DFT results

We ran HSE on FeCoNi3 (Cm) and found that its net moment is 1.51 μB per atom.
We ran HSE on CaLa2ZrO6 (R3, No. 146) and found that its computed widest gap near the Fermi level is 6.033 eV and its computed gap between filled and empty levels is 6.033 eV.
When a Nb3Ru(010) slab (Immm, No. 71) (9.0 Å film) is calculated with r²SCAN, the surface energy is 2.43 J/m².
We ran HSE on Sc8AsP3Se4 (R-3m) and found that its energy of formation is -1.81 eV per atom.